Calculated properties

r2SCAN+U run on V(BF4)F (C2/c) finished: 3d-projected electron count per V site in the occupied bands = 3.4, band center ε_3d − E_VBM of occupied V states = -0.75 eV, 2p-projected electron count per B site in the occupied bands = 0.8, band center ε_2p − E_VBM of occupied B states = -10.18 eV, 2p-projected electron count per F site in the occupied bands = 5.6, band center ε_2p − E_VBM of occupied F states = -7.32 eV
r2SCAN run on rhombohedral Rb2PaTe3O12 (R-3m) finished: 4p-projected electron count per Rb site in the occupied bands = 6.0, barycentre of the filled part of the Rb 4p band referenced to the Fermi energy = -11.52 eV, 6d-projected electron count per Pa site in the occupied bands = 1.6, barycentre of the filled part of the Pa 6d band referenced to the Fermi energy = -5.50 eV, 5f-projected electron count per Pa site in the occupied bands = 1.5, barycentre of the filled part of the Pa 5f band referenced to the Fermi energy = -4.10 eV